Calculated properties

YCuIn [P-62m]; r²SCAN; intraband plasma frequency Ω_p 3.7 eV; RMS Fermi speed 0.54 ×10⁶ m/s; ω_log 12 meV; coupling-weighted RMS phonon energy 14 meV; product λ⟨ω²⟩ of electron-phonon coupling strength and mean-square phonon energy 44 meV²; phonon energy at which the cumulative electron-phonon coupling λ(ω) reaches half its total 12 meV